{"formula": "rhombohedral LaCuAu4Ga2", "sg": "R-3m, #166", "xc": "r²SCAN", "shortest Au–Ga bond length [Å]": 2.64, "shortest Cu–Au bond length [Å]": 2.66, "shortest La–Au bond length [Å]": 3.15}
{"formula": "monoclinic CsErGeTe3", "sg": "P2_1/m, #11", "xc": "r²SCAN+rVV10", "shortest Ge–Te bond length [Å]": 2.66, "shortest Er–Te bond length [Å]": 3.02, "shortest Cs–Te bond length [Å]": 3.79}